- ordered MoS0.75Te1.25 (space group Pm, #6), substitutional Br impurity at the S site (site 1 of 3), 1 out of 6: r²SCAN+rVV10 (remark: doubtful: it includes the strain energy of another functional's geometry) substitution energy E_sub 1.42 eV
- KNaTiF6 (space group F-43m), Cs substituting for K, 1 in 4: DFT-PBE substitution energy E_sub 0.09 eV
- cubic strontium titanate (space group Pm-3m, #221), substitutional La impurity at the Sr site, 1 out of 8: DFT-PBE (remark: doubtful: it includes the strain energy of another functional's geometry) substitution energy E_sub -0.85 eV
- fluorite-type PtGa2 (space group Fm-3m), Pb substituting for Pt, 1 in 8: DFT (r2SCAN) (remark: doubtful) substitution energy E_sub 2.45 eV
- Cd3Hg3S5Se (space group P3m1), Al substituting for Hg (site 2 of 3), 1 in 9: DFT (LDA) (remark: doubtful: it includes the strain energy of another functional's geometry) substitution energy E_sub -1.30 eV
- Sc2PCl3 (space group P4/mmm, #123), substitutional Pb impurity at the Sc site, 1 out of 8: optB86b-vdW (remark: doubtful: it includes the strain energy of another functional's geometry) substitution energy E_sub 4.29 eV
- ordered Mg0.75Zn0.25O (space group Cmmm, #65), substitutional Al impurity at the Zn site, 1 out of 4: DFT-PBE substitution energy E_sub -0.97 eV
- ordered Zr0.5Ti0.5N (space group R-3m, #166), substitutional Nb impurity at the Zr site, 1 out of 7: DFT (LDA) substitution energy E_sub 1.26 eV